monoclinic As$_3$GaIn$_2$ (Cc) by HSE06+D3(BJ) → computed energy gap 0.71 eV
orthorhombic AlGa$_2$P$_3$ (Imm2) by GLLB-SC → computed energy gap 2.76 eV
tetragonal AlGaIrRu (P4mm), (110)-oriented surface, 8.5-Å-thick slab by DFT-PBE → computed energy gap 0.00 eV
zinc-blende AlAs (F-43m) by GW (G0W0 from PBE) → computed energy gap 1.99 eV [experiment: band gap = 2.2 eV (zinc blende, 300 K)]
Hf2ZrSeS5, sheet by HSE03 → computed energy gap 1.59 eV
AlCl3, 2D sheet by HSE06@PBE → computed energy gap 7.01 eV
MoSi (P213), (001) surface, 7.3 Å film by DFT-PBEsol → computed energy gap 0.00 eV
tetragonal AsAuCu$_2$S$_4$ (P$\bar{4}$2m) by PBE+D4 → computed energy gap 0.00 eV